DFT results

crystal & symmetry & method & average volume per atom [Å3/atom] \\
\hline
Y$_5$Sc$_3$As$_8$ & #166 & HSE06 & 22.9 \\
CdAlInO$_4$ & #74 & r2SCAN & 12.1 \\